DFT results

CoGeTe (space group Pbca), N on the Te site (NTe)
functional: r2SCAN with HSE06 band edges
ZPL energy for electron capture by the 0 charge state: 0.46 eV
relaxation energy E_rel (electron capture, initial charge 0): 0.53 eV
mean phonon energy ħω for electron capture at q = 0: 15 meV
S (Huang–Rhys, lower bound) for e⁻ capture at q = 0: 35.8
classical nonradiative multiphonon (NMP) barrier for electron capture in charge state 0: 0.00 eV